Computed values

Within r²SCAN+D4, moncheite (platinum ditelluride) is found to have a highest plasma frequency of any direction of 4.03 eV, a resistivity times mean free path of 20.6 10⁻¹⁶ Ω m², a resistivity times mean free path, along the best axis of 20.1 10⁻¹⁶ Ω m² and a resistivity times mean free path, along the worst axis of 20.8 10⁻¹⁶ Ω m².
Bi3Te2S (No. 164) was studied in r²SCAN+rVV10, where its highest plasma frequency of any direction equals 0.39 eV.
Within r²SCAN+D4, LaZrIr (No. 129) is found to have a highest plasma frequency of any direction of 4.87 eV, a resistivity times mean free path of 10.9 10⁻¹⁶ Ω m², a resistivity times mean free path, along the best axis of 10.0 10⁻¹⁶ Ω m² and a resistivity times mean free path, along the worst axis of 11.4 10⁻¹⁶ Ω m².
Within r²SCAN+rVV10, CeRu2Ge2 (No. 139) is found to have a highest plasma frequency of any direction of 4.53 eV and a difference between the highest and the lowest plasma frequency of 2.03 eV.
Within r²SCAN+rVV10, Chevrel-phase NdMo6S8 is found to have a highest plasma frequency of any direction of 2.02 eV and a difference between the highest and the lowest plasma frequency of 0.89 eV.